Computed values

Calculations on Zr2O3S (Pmm2) ((001) biaxial strain, ε∥ = +2%, ε⊥ = 0) with PBE yield an electron band mass of 0.72 m_0.

Calculations on Pb2OSe (P-4m2) with rVV10 yield a wavenumber of the lowest-lying optical phonon at the Brillouin zone centre (negative if imaginary) of -152.7 1/cm.

With AM05, we obtain for B6N5P (Cm) (remark: doubtful: it includes the strain energy of another functional's geometry) a heat of formation of -1.00 eV/atom.

With HSE06, we obtain for antiperovskite Na3OCl (under biaxial strain of +2% in the (001) plane) a calculated bandgap of 3.63 eV.